First-principles data

Cs3SO4H (P-43m), on the lattice of Cs3SO4F by DFT-PBEsol -> bulk modulus 24 GPa
Al₃Ti₄ (P6/mmm, hexagonal) by SevenNet-0 (machine-learned potential) -> bulk modulus 111 GPa
La₂SbSe (Fd3̄m, cubic) by SevenNet-0 (machine-learned potential) -> bulk modulus 59 GPa
ordered K₁.₅Rb₁.₅H₂Cl (C2, monoclinic) by HISS -> bulk modulus 14 GPa
AuHf₂As₄ (P4̄m2, tetragonal) by PET-MAD-S 1.6 (machine-learned potential) -> bulk modulus 112 GPa
Rh5Pt (P-62m) by hybrid DFT (HSE06) -> bulk modulus 285 GPa
Pt5Cu3 (Cmmm) by HSE12s -> bulk modulus 208 GPa
Mg2Ir3Ga (R-3m), on the lattice of Mg2Co3Ga by hybrid DFT (HSE06) -> bulk modulus 235 GPa
Mg3PdGa2Al3 (P-62m) by PET-MAD-S 1.6 (machine-learned potential) -> bulk modulus 69 GPa
V₂NbGe₂Si₄ (Fmm2, orthorhombic) by DFT-PBEsol -> bulk modulus 170 GPa
Cu₂NiBa (R3̄m, rhombohedral) by DFT (r2SCAN) -> bulk modulus 64 GPa
Ag₆Ni (I4/mmm, tetragonal) by DFT-PBEsol -> bulk modulus 129 GPa
VAs (I4₁md, tetragonal) by DFT (r2SCAN) -> bulk modulus 160 GPa
NpIn3 (Pm-3m) by DFT-PBEsol -> bulk modulus 74 GPa
Ga2InP2As (Pmm2) by PET-MAD-S 1.6 (machine-learned potential) -> bulk modulus 68 GPa
Rh₆Hf₇ (R3̄m, rhombohedral) by MACE-MPA-0 (machine-learned potential) -> bulk modulus 154 GPa